DFT results

Within SG4, the Ti-Cu-Au compound TiCu₅Au₄ (#12) (remark: doubtful: it includes the strain energy of another functional's geometry) is found to have an excess enthalpy over a mechanical mixture of C2/m TiAu₉ and C2/m TiCu₉ of -58.58 meV per atom.